First-principles data

According to DD-PBE0 on HSE06 geometries, Si on Hf's site next to W on Hf's site in HfZrO4 (Pc) (polar orthorhombic phase, Hf and Zr in alternate (001) planes, charge -1, spin 3/2, about C1 symmetry, nucleus: Zr with 7 O at 2.06 to 2.30 Å, 3.34 Å from the atom with the most spin) (remark: hardly checked against measurements for such a metal; the isotropic part is numerically unsure by about 3 MHz; the isotropic part lacks core polarization) has an isotropic ⁹¹Zr HFCC of -6.30 MHz.
According to ωB97M-V//ωB97X-D3(BJ), the gas-phase protolysis SiH(N(CH3)2)3 + HCl → SiCl(N(CH3)2)3 + H2 has an Eckart transmission coefficient for the highest-energy transition state at 100 °C of 1.2, an Eckart transmission coefficient for the highest-energy transition state at 200 °C of 1.1, an Eckart transmission coefficient for the highest-energy transition state at 300 °C of 1.1 and an Eckart transmission coefficient for the highest-energy transition state at 400 °C of 1.
At the harmonic transition-state theory on RPBE//rev-vdW-DF2 level, the reaction SiCl4* → SiCl3* + Cl* on Si-terminated CoSi2(111) precovered with 2.7 Me-amd per nm² (1.49 nm² cell, Me-amd: N,N'-dimethylacetamidinate) (remark: the layer has a lower arrangement that the search missed; the barrier may be too low, as DFT didn't follow the whole path; may be too fast, as any rise to the separated fragments isn't counted) shows a base-10 logarithm of the forward reaction rate constant in s⁻¹ at 200 °C of 0.9, a base-10 logarithm of the forward reaction rate constant in s⁻¹ at 300 °C of 3.1, a base-10 logarithm of the forward reaction rate constant in s⁻¹ at 400 °C of 4.7 and a log10(s_r) at 300 °C, with s_r the reactive sticking coefficient without blocking by the layer of -11.5.
According to PBEsol on rescaled r2SCAN geometries, the Cu_Mo-B_i pair in Mo (Im-3m) (supercell with 108 lattice sites) (remark: not checked against measurements; the interaction reaches far, so further shells and periodic images may matter; only an order of magnitude, with no vibrational entropy) has a log₁₀ K_pair at 100 °C (dilute-limit equilibrium ratio of pair concentration to the product of isolated-solute concentrations, all per host atom) of 14.5 and a log₁₀ K_pair at 400 °C (dilute-limit equilibrium ratio of pair concentration to the product of isolated-solute concentrations, all per host atom) of 8.2.